According to r²SCAN-D4//ωB97X-D3(BJ), the ReO<sub>2</sub>F<sub>2</sub>⁻ + F dissociation channel of electron attachment to an isolated ReO<sub>2</sub>F<sub>3</sub> molecule (remark: not checked against measurements) has a 0 K thermochemical limit for the reaction of 1.99 eV.

At the ωB97M-V//ωB97X-D3(BJ) level, the gas-phase dissociative ionization e⁻ + Ru(CO)4(NCMe) → Ru(CO)4 + MeCN⁺ + 2 e⁻ (NCMe: acetonitrile) (remark: not checked against measurements) shows a 0 K thermochemical limit for the reaction of 12.69 eV.